Simulation summary

Formula, Space group, Case, Theory, Remark, Result
HfMoO5, C2/m, "-2.4% uniaxial strain along [100], other dimensions held", DFT-PBEsol, -, mean distance to the nearest neighbour 1.863 Å; shortest distance from Mo to its first shell of neighbours 1.779 Å; longest distance from Mo to its first shell of neighbours 1.949 Å
WS3, Pm-3m, +4.5% biaxial strain in the (001) plane, DFT-PBEsol, -, volume 27 Å³/atom
3R-WS2, -, +1% biaxial strain in the (10-10) plane, optB88-vdW, -, "energy relative to the unstrained cell 1.669 meV/atom; mean in-plane stress, positive in tension 1.422 GPa"
GeSSe, -, "isolated sheet, on the lattice of SnSSe", PW91, doubtful, ionization potential 6.3 eV